r²SCAN run on N2 Nb1 Ta1 in P3m1, trigonal finished: energy of formation = -0.94 eV/atom
BEEF-vdW run on Ni1 Si3 Ta1 Ti1 in Amm2, orthorhombic finished: computed band gap = 0.00 eV